Calculated properties

crystal	case	method	remark	mean ICOHP for Cl-Hf pairs where the added Cl binds to 2 Hf [eV]	mean chlorine–hafnium bond order (ICOBI) for added chlorine bound to 2 Hf
initially bare monoclinic HfO2(-111), after replacing 3.1 O per nm² by 2 Cl each	1.31 nm² cell	r²SCAN+rVV10	from a provisional projection	-3.17	0.48